hydroxylated α-cristobalite SiO2(101) with 4.9 single silanols per nm², reaction O-SiPh(OMe)2* + H2O → O-Si(OH)(OMe)2* + C6H6 (co-reactant's ligand exchange; following O-H* + SiPh(OMe)3 → O-SiPh(OMe)2* + MeOH; the grafted Si is bonded to one O of the surface), 1.63 nm² cell by r2SCAN+rVV10 → Bader charge of the reacting Si atom at the transition state 3.26 e, Bader charge of the reacting C atom at the transition state -0.61 e, Bader charge of the reacting O atom at the transition state -1.31 e, Bader charge of the reacting H atom at the transition state 0.42 e